We ran PBE on a two-dimensional (2D) nanosheet of HfZrSn₂Se₈ (remark: doubtful: the cell and its end members may not have kept one structure) and found that its energy of mixing from Hf3ZrSe8 and ZrSn3Se8 as such sheets is 20.20 meV/atom.

When a two-dimensional (2D) nanosheet of Hf₂ZrSnSe₈ is calculated with PBE (remark: doubtful: the cell and its end members may not have kept one structure), the energy of mixing from Hf3ZrSe8 and ZrSn3Se8 as such sheets is 20.73 meV/atom.